Computed values

Ga$_3$AsSb$_2$ (Imm2), biaxial ε$_∥$ = +0.8%, (001) plane / DFT-PBEsol / cell volume per atom 26.8 Å3/atom
Mo$_5$Ge$_3$ (P6$_3$/mcm) / PET-OMat-S (machine-learned potential) / formation energy 0.00 eV atom⁻¹
K6ZnS4 (P63mc) / DFT-PBEsol / CBM effective mass 0.35 m_e
MnTiO2Br2 (Pmm2), +1% uniaxial strain along [100] / rev-vdW-DF2 / magnetic moment per atom 0.83 μ_B/atom